PBEsol run on Si: silicon with 2 Si added, in charge state +2, structure 8f63bf finished: energy relative to the starting structure = -0.66 eV
r²SCAN run on GaN: GaN with 1 C, 1 Mg and 1 H added, and 1 Ga and 2 N removed, structure a1cdfa finished: energy relative to the starting structure = -0.59 eV
PBEsol run on HfO2: monoclinic HfO2 with 1 Al added, and 1 Hf and 2 O removed, in charge state +1, structure d1b8ed finished: energy relative to the starting structure = -0.28 eV
PBEsol run on C: diamond with 1 C and 3 H added, in charge state +1, structure 3a9d4b finished: energy relative to the starting structure = -1.57 eV
PBEsol run on SiO2: α-quartz with 1 O and 1 H added, in charge state +1, structure d23bab finished: energy relative to the starting structure = 0.88 eV
PBEsol run on SiC: 4H-SiC with 1 C, 2 N and 1 P added, and 3 Si removed, structure 7b95c3 finished: energy relative to the starting structure = -12.93 eV
PBEsol run on MoS2: monolayer MoS2 with 3 Mo removed, structure 3be2a3 finished: energy relative to the starting structure = -0.29 eV
r²SCAN run on Ru(0001) with 1 added C and 1 added O (configuration 86248f) finished: energy relative to the starting structure = -1.27 eV
PBEsol run on TiN: the TiN(001) surface with 1 O and 2 H added, and 1 Ti removed, structure 6e8d9a finished: energy relative to the starting structure = -1.43 eV
PBEsol run on Al2O3: the α-Al2O3(0001) surface with 1 C, 1 F, 1 O and 1 H added, structure 3b403e finished: energy relative to the starting structure = -8.35 eV
PBEsol run on GaAs: the GaAs(110) surface with 1 O, 1 S and 2 H added, structure 4ad7de finished: energy relative to the starting structure = 0.83 eV
PBEsol run on MgO: MgO with 1 B and 1 N added, and 2 Mg and 1 O removed, in charge state −2, structure 8a11b3 finished: energy relative to the starting structure = -0.84 eV
PBEsol run on BN: monolayer hexagonal BN with 1 C, 1 O and 1 H added, and 1 B and 2 N removed, structure e8d53d finished: energy relative to the starting structure = -1.50 eV
PBEsol run on ZrO2: monoclinic ZrO2 with 2 Cl and 1 F added, and 2 O removed, in charge state +1, structure 0927fd finished: energy relative to the starting structure = -0.25 eV
PBEsol run on Cu: the Cu(111) surface with 1 Cl, 2 Cu and 1 S added, structure 852e5e finished: energy relative to the starting structure = -0.15 eV
PBEsol run on MoSe2: monolayer MoSe2 with 1 Mo, 1 Ti and 1 H added, structure 31527f finished: energy relative to the starting structure = -1.63 eV
PBEsol run on In2O3: In2O3 with 3 O and 1 H added, in charge state −1, structure f15e6e finished: energy relative to the starting structure = -0.29 eV
r²SCAN run on AlN: AlN with 1 C, 1 Sc and 3 H added, and 1 Al removed, structure 2a212d finished: energy relative to the starting structure = -0.63 eV
PBEsol run on InP: the InP(110) surface with 2 O, 1 Si and 2 H added, structure e77960 finished: energy relative to the starting structure = -3.46 eV